We ran HSE06 ΔSCF on r²SCAN+rVV10 geometries on a surface Hf atom (bonded to 6 O, and to Cl of the adsorbate; 1.1 Å below the adsorbate-free surface's top heavy atom; one of 2 alike) beside reacted AlCl3 (split into AlCl2 (on Hf and O) and Cl (on Hf)) on hydroxylated monoclinic HfO2(001), with 7.6 bridging OH per nm² (coverage 0.95 per nm²) (remark: its lab check passed, but had no case like this; its calibration, in a metal, may not carry over; other products may be lower; less sure for a transition metal in a compound) and found that its core-level Hf 4f7/2 binding energy (from the vacuum level of the adsorbate-free surface, calibrated to one measured line) is 21.34 eV.